Computed values

According to DFT-PBEsol, UPd2Si2 (space group I4/mmm) has an electronic DOS in a window of about ±0.4 eV centered on the Fermi energy of 1.488 states/eV per atom, a modulus of rigidity (Hill average) of 64.42 GPa, a VRH Young's modulus of 170.9 GPa, a largest on-site spin moment of 1.855 Bohr magnetons, an isotropic Poisson ratio (VRH) of 0.327 and a polycrystalline longitudinal sound velocity of 4.935 km s⁻¹. In experiments on it, the ordered moment is 2 μB (ThCr2Si2 type, for U).
According to DFT-PBEsol, tetragonal ZrMnRh₂ (space group #123) has an electronic DOS in a window of about ±0.4 eV centered on the Fermi energy of 0.555 states/eV per atom and a largest on-site spin moment of 3.478 Bohr magnetons.
At the DFT (r2SCAN) level, tetragonal ZrCo₂Ge₃ (space group #139) (-3% equibiaxial strain in (001), other strain components zero) shows an electronic DOS in a window of about ±0.4 eV centered on the Fermi energy of 0.540 states/eV per atom, a strain energy E_s of 30.69 meV/atom and a direction-averaged in-plane stress σ_ip (positive for tension) of -11.04 GPa.
According to DFT (r2SCAN), Mo2WCo5Ni4 (space group Pmm2) has an electronic DOS in a window of about ±0.4 eV centered on the Fermi energy of 1.100 states/eV per atom.
According to DFT-PBEsol, orthorhombic WCrCo₆ (space group #25) (remark: doubtful) has an electronic DOS in a window of about ±0.4 eV centered on the Fermi energy of 1.056 states/eV per atom, a near-E_F spin polarization of -10.54 % and a largest on-site spin moment of 0.757 Bohr magnetons.
According to r2SCAN+D3(BJ), orthorhombic Ti₂S₂TeSe (space group #26) has an electronic DOS in a window of about ±0.4 eV centered on the Fermi energy of 0.333 states/eV per atom.
At the rVV10 level, monoclinic TaMnSe₅ (space group #11) ((010)-layered antiferromagnetic order) shows an electronic DOS in a window of about ±0.4 eV centered on the Fermi energy of 0.370 states/eV per atom, a largest on-site spin moment of 3.227 Bohr magnetons and an energy relative to the FM-initialized state of -26.06 meV per Mn atom.
At the rMS-RPBEl level, triclinic Ir₂RhTe₈ (space group #2) shows an electronic DOS in a window of about ±0.4 eV centered on the Fermi energy of 0.329 states/eV per atom.
At the rMS-RPBEl level, tetragonal Mg₄Ag₄Bi₃Sb (space group #107) shows an electronic DOS in a window of about ±0.4 eV centered on the Fermi energy of 0.209 states/eV per atom.
According to TM, orthorhombic Pt₅Al₆ (space group #71) has an electronic DOS in a window of about ±0.4 eV centered on the Fermi energy of 0.314 states/eV per atom.
At the DFT (LDA) level, tetragonal La₄BiS₇ (space group #115) shows an electronic DOS in a window of about ±0.4 eV centered on the Fermi energy of 0.219 states/eV per atom.
At the DFT-PBEsol level, monoclinic Ag₇AuIn₂Sb (space group #8) shows an electronic DOS in a window of about ±0.4 eV centered on the Fermi energy of 0.297 states/eV per atom.
At the DFT-PBEsol level, tetragonal BaPbHfNbO₆ (space group #119) (remark: doubtful: the average over energy may be far from the value at the Fermi level itself, and can even change the other way) shows an electronic DOS in a window of about ±0.4 eV centered on the Fermi energy of 0.307 states/eV per atom.
At the DFT-PBEsol level, monoclinic Hf₃Ru₄N₇ (space group #12) shows an electronic DOS in a window of about ±0.4 eV centered on the Fermi energy of 0.563 states/eV per atom.
According to TM, Au7Ag2In2 (space group C2/m) has an electronic DOS in a window of about ±0.4 eV centered on the Fermi energy of 0.307 states/eV per atom.
According to DFT (LDA), orthorhombic Nb₆Cr₅Ni (space group #71) (in the unit cell of Nb₆Mo₅Ni) has an electronic DOS in a window of about ±0.4 eV centered on the Fermi energy of 1.125 states/eV per atom.
At the OFR2 level, tetragonal URh₂Ge₂ (space group #139) ([100] axis strained uniaxially by +0.8%) shows an electronic DOS in a window of about ±0.4 eV centered on the Fermi energy of 0.879 states/eV per atom and a largest on-site spin moment of 2.282 Bohr magnetons.
According to DFT (LDA), tetragonal USbBi (space group #129) has an electronic DOS in a window of about ±0.4 eV centered on the Fermi energy of 2.329 states/eV per atom and a largest on-site spin moment of 1.920 Bohr magnetons.
At the MS0 level, LiNbCoAl (space group P42/mmc) shows an electronic DOS in a window of about ±0.4 eV centered on the Fermi energy of 0.382 states/eV per atom, a near-E_F spin polarization of -15.04 % and a largest on-site spin moment of 1.260 Bohr magnetons.
According to DFT-PBEsol, orthorhombic Hf₁₁Ru (space group #71) (biaxial ε_∥ = -1.2%, (010) plane) has an electronic DOS in a window of about ±0.4 eV centered on the Fermi energy of 1.046 states/eV per atom, a strain energy E_s of 1.819 meV/atom and a direction-averaged in-plane stress σ_ip (positive for tension) of -1.168 GPa.
According to DFT (r2SCAN), hexagonal Ag₃AlB₈ (space group #191) (in the unit cell of Mg₃AlB₈) has an electronic DOS in a window of about ±0.4 eV centered on the Fermi energy of 0.213 states/eV per atom.
At the hybrid DFT (HSE06) level, hexagonal pentatitanium trisilicide (space group #193) shows an electronic DOS in a window of about ±0.4 eV centered on the Fermi energy of 0.396 states/eV per atom.
According to OFR2, monoclinic InSb₂Se₄ (space group #12) (C2/m ordering, 47% unlike pairs) has an electronic DOS in a window of about ±0.4 eV centered on the Fermi energy of 0.319 states/eV per atom.
At the TM level, orthorhombic La₃Pd₄Pb₄ (space group #71) shows an electronic DOS in a window of about ±0.4 eV centered on the Fermi energy of 0.633 states/eV per atom.
According to TM, Ti2VSnSe8 (space group P3m1) has an electronic DOS in a window of about ±0.4 eV centered on the Fermi energy of 0.419 states/eV per atom, a near-E_F spin polarization of 38.69 % and a largest on-site spin moment of 1.302 Bohr magnetons.
According to DFT-PBEsol, rhombohedral DyPo (space group #166) (+2.4% equibiaxial strain in (112̄0), other strain components zero) has an electronic DOS in a window of about ±0.4 eV centered on the Fermi energy of 2.548 states/eV per atom, a largest on-site spin moment of 4.420 Bohr magnetons, a strain energy E_s of 11.15 meV/atom and a direction-averaged in-plane stress σ_ip (positive for tension) of 2.169 GPa.
At the r2SCAN+rVV10 level, Si9C7 (space group P3m1) (at 8 GPa) shows an electronic DOS in a window of about ±0.4 eV centered on the Fermi energy of 0.155 states/eV per atom.
According to DFT (LDA), CrSn2O6 (space group P42/mnm) (-2.4% uniaxial strain along [110], other dimensions held) has an electronic DOS in a window of about ±0.4 eV centered on the Fermi energy of 0.252 states/eV per atom, a near-E_F spin polarization of 99.49 % and a largest on-site spin moment of 1.925 Bohr magnetons.
According to DFT (r2SCAN), Ba2HfBiO6 (space group C2/m) has an electronic DOS in a window of about ±0.4 eV centered on the Fermi energy of 0.197 states/eV per atom.
At the DFT-PBEsol level, tetragonal Na₃NiO₂ (space group #136) (spin polarisation off) (remark: doubtful: the average over energy may be far from the value at the Fermi level itself, and can even change the other way) shows an electronic DOS in a window of about ±0.4 eV centered on the Fermi energy of 0.933 states/eV per atom.
At the DFT-PBEsol level, Hf2CoIn (space group P4/mmm) (spins alternating (100) planes) shows an electronic DOS in a window of about ±0.4 eV centered on the Fermi energy of 0.971 states/eV per atom, a largest on-site spin moment of 0.674 Bohr magnetons and a total energy with respect to the ferromagnetically initialised solution of 1.36 meV per Co atom.
According to WC, monoclinic Ti₆NbAl₅ (space group #10) (under 8 GPa) has an electronic DOS in a window of about ±0.4 eV centered on the Fermi energy of 0.790 states/eV per atom.